Simulation summary

transition-state theory on HSE06-D3(BJ)//r2SCAN+rVV10 gives the reaction Mo(CO)6 → Mo(CO)5* + CO at a full inhibitor layer of butylamine (bound by BuNH2 + OH* → C4H10N* + H2O; 3.6 per nm²) on amorphous Al2O3 with 7.2 OH per nm² (1.11 nm² cell, gas at 10 Pa) (remark: not checked against measurements; an unconfirmed saddle; one patch of a glass that a learned potential made; the separated products may be too high; the slab has a lower form; with estimated vibrations) a log10 of the net rate per site in s⁻¹, ignoring competing reactions (150 °C) of -12.0, a log10 of the net rate per site in s⁻¹, ignoring competing reactions (250 °C) of -10.0 and a log10 of the net rate per site in s⁻¹, ignoring competing reactions (350 °C) of -8.5.
transition-state theory on optB88-vdW//r2SCAN+rVV10 gives the reaction O-[C6H12BO2]* + MoO2Cl2 → O-MoOCl2(O[C6H12BO2])* at a full inhibitor layer of pinacolborane (bound by HBpin + H* → BC6H12O2* + H2; 2.8 per nm²) on amorphous SiO2 with 4.1×10¹⁴ OH/cm² (cell footprint 1.45 nm², gas pressure set to 10 Pa) (remark: not checked against measurements; an unconfirmed saddle; one patch of a glass that a learned potential made; the product can fall back, so it assumes a further step that takes 1 s; the reference layer relaxed to a lower form; the slab has a lower form; with estimated vibrations) a log10 of the net rate per site in s⁻¹, ignoring competing reactions (250 °C) of -11.5, a log10 of the net rate per site in s⁻¹, ignoring competing reactions (400 °C) of -12.0 and a log10 of the net rate per site in s⁻¹, ignoring competing reactions (550 °C) of -12.2.
transition-state theory on ωB97M-V//r2SCAN+rVV10 gives the reaction pyrrole → NC4H4* + H* (by N-H scission) on amorphous HfO2 with 6.7×10¹⁴ OH/cm² (cell footprint 1.19 nm², gas pressure set to 10 Pa) (remark: r2SCAN+rVV10 missed its lab check on sticking probabilities; a higher saddle may lie on the way; an approximate top, which may be no true saddle; one patch of a glass that a learned potential made; the product can fall back, so it assumes a further step that takes 1 s; with estimated vibrations) a log10 of the net rate per site in s⁻¹, ignoring competing reactions (150 °C) of -3.6, a log10 of the net rate per site in s⁻¹, ignoring competing reactions (250 °C) of -5.4, a log10 of the net rate per site in s⁻¹, ignoring competing reactions (350 °C) of -6.6 and a log10 of the net rate per site in s⁻¹, ignoring competing reactions (450 °C) of -7.4.
transition-state theory on r2SCAN+rVV10 predicts that the reaction [C6H17N2Si]* + Ru(EtCp)(NC4H4) → EtCp* + [C6H17N2Si]Ru(NC4H4)* (Ru(EtCp)(NC4H4) = (ethylcyclopentadienyl)(pyrrolyl)ruthenium) at a full inhibitor layer of bis(dimethylamino)dimethylsilane (bound by SiMe2(NMe2)2 → SiC6H17N2* + ½ H2; 1.9 per nm²) on bare Ru(0001) slab (cell footprint 1.57 nm², gas pressure set to 10 Pa) (remark: not checked against measurements; from a constrained structure, not a true saddle; the final products' energy is unknown; with estimated vibrations) has a log10 of the net rate per site in s⁻¹, ignoring competing reactions (150 °C) of -42.3, a log10 of the net rate per site in s⁻¹, ignoring competing reactions (250 °C) of -34.5 and a log10 of the net rate per site in s⁻¹, ignoring competing reactions (350 °C) of -29.2.